First-principles data

1. cubic NbC (niobium carbide) in Fm-3m, interstitial chromium diffusion: optB86b-vdW on r²SCAN geometries (remark: not checked against measurements) Em (3D) 1.25 eV, formation energy of the highest transition state for Cr migration, referenced to bulk Cr 7.03 eV
2. trigonal Nb2N (niobium nitride) in P-31m, interstitial vanadium diffusion: optB86b-vdW on r²SCAN geometries (remark: not checked against measurements) migration barrier within the (001) plane 0.41 eV, upper bound on the barrier to 3D long-range migration, Em 0.64 eV, formation energy of the highest transition state for V migration, referenced to bulk V 5.97 eV, relative energy of the true interstitial configuration, referenced to the most stable configuration with the atom on a host site 0.00 eV, migration barrier for purely interstitial diffusion, without occupying a host lattice site 0.41 eV
3. diffusion of the interstitial N in bulk C11b WSi2: DFT (r2SCAN) (remark: not checked against measurements) migration barrier Em 0.89 eV
4. hexagonal Ti2AlN (titanium aluminum nitride) in P63/mmc, interstitial beryllium diffusion: PBEsol on r²SCAN geometries (remark: not checked against measurements) migration barrier within the (001) plane 0.88 eV, upper bound on the barrier to 3D long-range migration, Em 4.49 eV, formation energy of the highest transition state for Be migration, referenced to bulk Be 2.05 eV
5. diffusion of the interstitial H in bulk θ-CuAl2: RPBE+D4 (remark: the same calculation in r2SCAN missed its lab check; the path in the bulk is nearly flat, and its top is unsure) migration barrier Em 0.04 eV
6. hexagonal ZrB2 (zirconium boride) in P6/mmm, germanium diffusion by exchange with a vacancy, substitutional on the Zr site, paired with V_Zr: optB86b-vdW on r²SCAN geometries (remark: not checked against measurements; activation energies built on it missed their lab check) migration barrier within the (001) plane 4.41 eV, upper bound on the barrier to 3D long-range migration, Em 8.31 eV, highest saddle-point energy for solute jumps, relative to the most stable solute–vacancy pair 4.41 eV
7. cubic Ir-Al compound IrAl in Pm-3m, zirconium diffusion by exchange with a vacancy, substitutional on the Al site, paired with V_Al: PBEsol on r²SCAN geometries (remark: not checked against measurements; activation energies built on it missed their lab check) Em (3D) 3.14 eV, highest saddle-point energy for solute jumps, relative to the most stable solute–vacancy pair 3.14 eV
8. diffusion of the pair of substitutional Ni and a vacancy on Si sites in bulk C11b MoSi2: DFT-PBEsol (remark: not checked against measurements) migration barrier Em 0.44 eV
9. hexagonal Ti5Si3 (titanium silicide) in P63/mcm, interstitial antimony diffusion: DFT (r2SCAN) (remark: not checked against measurements) diffusion barrier along [001] 3.06 eV, upper bound on the barrier to 3D long-range migration, Em 6.59 eV, formation energy of the highest transition state for Sb migration, referenced to bulk Sb 3.66 eV, relative energy of the true interstitial configuration, referenced to the most stable configuration with the atom on a host site 0.99 eV, migration barrier for purely interstitial diffusion, without occupying a host lattice site 2.07 eV
10. in-plane diffusion of the O vacancy within the (120) twin boundary in monoclinic HfO2, q = +2: hybrid DFT (HSE06) (remark: the same calculation in r2SCAN missed its lab check; no finite-size charge correction) migration energy barrier in the [001] direction 0.85 eV, in-plane migration barrier perpendicular to [001] 1.16 eV, minimum migration barrier over directions, relative to the bulk value 0.01 eV
11. cubic Rh-Al compound RhAl in Pm-3m, zirconium diffusion by exchange with a vacancy, substitutional on the Al site, paired with V_Al: optB86b-vdW on r²SCAN geometries (remark: not checked against measurements; activation energies built on it missed their lab check) Em (3D) 2.31 eV, highest saddle-point energy for solute jumps, relative to the most stable solute–vacancy pair 2.31 eV
12. diffusion of the pair of substitutional Mg and a vacancy on Ni sites along the Σ5 (310)[001] symmetric tilt grain boundary in CsCl-type NiAl: DFT (r2SCAN) (remark: not checked against measurements; a lower path may exist) migration energy barrier in the [001] direction 2.23 eV
13. diffusion of the pair of substitutional Cl and a vacancy on N sites along the (10-12) twin boundary in WC-type TaN: DFT-PBEsol (remark: not checked against measurements) migration energy barrier in the [1-210] direction 3.47 eV, migration energy barrier in the [10-1-1] direction 5.16 eV
14. Ta in Im-3m, Pd migration by the interstitial mechanism: PBEsol on r²SCAN geometries (remark: not checked against measurements; activation energies built on it missed their lab check) Em (3D) 0.16 eV
15. trigonal Ta2C (tantalum carbide) in P-3m1, zirconium diffusion by exchange with a vacancy, substitutional on the Ta site, paired with V_Ta: DFT (r2SCAN) (remark: not checked against measurements; activation energies built on it missed their lab check) migration barrier within the (001) plane 3.58 eV, upper bound on the barrier to 3D long-range migration, Em 6.22 eV, highest saddle-point energy for solute jumps, relative to the most stable solute–vacancy pair 3.58 eV
16. orthorhombic TiSi2 (titanium silicide) in Cmcm, zinc diffusion by exchange with a vacancy, Si-site substitution plus Si vacancy, a < c < b cell convention: optB86b-vdW on r²SCAN geometries (remark: not checked against measurements; activation energies built on it missed their lab check) diffusion barrier along [100] 0.67 eV, upper limit of the migration energy within the (010) plane 0.68 eV, upper bound on the barrier to 3D long-range migration, Em 1.88 eV, highest saddle-point energy for solute jumps, relative to the most stable solute–vacancy pair 0.55 eV
17. hexagonal Pd2Si (palladium silicide) in P-62m, scandium diffusion by exchange with a vacancy, substitutional on the Pd site, paired with V_Pd: RPBE on r²SCAN geometries (remark: not checked against measurements; activation energies built on it missed their lab check) migration barrier within the (001) plane 1.06 eV, upper bound on the barrier to 3D long-range migration, Em 1.76 eV, highest saddle-point energy for solute jumps, relative to the most stable solute–vacancy pair 0.89 eV
18. Ni2Al3 in P-3m1, Nb migration by the vacancy mechanism, on Al's site, paired with a vacancy of Al: optB86b-vdW on r²SCAN geometries (remark: not checked against measurements; a lower resting form in this method isn't counted; a structure wasn't relaxed in its final electronic state; an upper bound; activation energies built on it missed their lab check) migration barrier within the (001) plane 0.75 eV, upper bound on the barrier to 3D long-range migration, Em 1.10 eV, highest saddle-point energy for solute jumps, relative to the most stable solute–vacancy pair 0.75 eV
19. diffusion of the interstitial H along the Σ5 (310)[001] symmetric tilt grain boundary in CsCl-type RuAl: RPBE (remark: not checked against measurements) migration energy barrier in the [001] direction 0.35 eV, migration energy barrier in the [1-30] direction 0.72 eV, minimum migration barrier over directions, relative to the bulk value 0.16 eV, migration barrier in the easiest direction minus the bulk's, plus the segregation energy -0.30 eV
20. cubic Ru-Ti compound RuTi in Pm-3m, gold diffusion by exchange with a vacancy, substitutional on the Ru site, paired with V_Ru: optB86b-vdW on r²SCAN geometries (remark: not checked against measurements; an upper bound; activation energies built on it missed their lab check) Em (3D) 3.87 eV, highest saddle-point energy for solute jumps, relative to the most stable solute–vacancy pair 3.71 eV
21. cubic Ir in Fm-3m, bismuth diffusion by exchange with a vacancy, substitutional on the Ir site, paired with V_Ir: PBEsol on r²SCAN geometries (remark: not checked against measurements) Em (3D) 2.84 eV, highest saddle-point energy for solute jumps, relative to the most stable solute–vacancy pair 0.64 eV, vacancy–solute binding energy, positive for attraction 0.88 eV
22. diffusion of the Si self-interstitial along the coincidence interface of tetragonal MoSi2(110) with Ta-terminated WC-type TaN(0001), matched at 4:9 surface cells, rotated by 0.1°, TaN strained by 2.8% and 2.5%: DFT-PBEsol (remark: the same calculation in r2SCAN missed its lab check; an idealized interface) migration energy barrier in the [-111] direction 0.95 eV, in-plane migration barrier perpendicular to [-111] 0.95 eV, minimum migration barrier over directions, relative to the bulk value 0.53 eV, migration barrier in the easiest direction minus the bulk's, plus the segregation energy -1.44 eV
23. zinc-blende GaSb, interstitial chlorine diffusion, path: the lowest for long-range travel, charge -1: DFT-PBEsol (remark: not checked against measurements) diffusion barrier 0.90 eV
24. diffusion of the pair of substitutional Ge and a vacancy on Al sites along the Σ3 (112)[1-10] symmetric tilt grain boundary in L12 Al3Sc: DFT-PBEsol (remark: not checked against measurements) migration energy barrier in the [1-10] direction 1.31 eV, migration energy barrier in the [11-1] direction 1.42 eV, minimum migration barrier over directions, relative to the bulk value 0.15 eV, migration barrier in the easiest direction minus the bulk's, plus the segregation energy -0.65 eV